Computed values

Compound, Case, Method, Remark, Result
the Σ87 (11 -7 2)[11-2] symmetric tilt grain boundary in bcc Mo, -, r2SCAN + Landauer transport, this method missed its lab check; may not be converged, area-specific resistance 0.840 fΩ m²; mean electron reflection probability 50.1 %; specific Landauer conductance (per unit area) 0.5960 ×10¹⁵ S/m²
gaseous BCl2, name: boron dichloride, r2SCAN-D4//ωB97X-D3(BJ), -, IE_ad 7.48 eV
amorphous Ga2O3, "O atom (bonded to 3 Ga; 3.96 Å from the defect) at an O vacancy holding two H (charge +2; as one H on metal and a hydroxyl; the missing O was bonded to 4 Ga; nearest metals Ga at 1.8 Å, Ga at 2.1 Å, Ga at 2.2 Å, Ga at 2.4 Å and Ga at 3.3 Å)", LAK on r2SCAN geometries, such values missed their lab check; a learned potential made the glass, ¹⁷O QCC (C_Q) 4.77 MHz
"H-covered Si(001)-2×1, strained by +1.5% in its plane", "reaction SiCl2(g) + H* → SiHCl2* (insertion in a surface bond) at a surface Si atom, 2.44 nm² cell", transition-state theory on rev-vdW-DF2//r2SCAN+rVV10, not checked against measurements, "base-10 logarithm of the rate constant (s⁻¹) at 800 °C, with the adsorbed state as the initial state 9.2; base-10 logarithm of the rate constant (s⁻¹) at 1000 °C, with the adsorbed state as the initial state 9.7"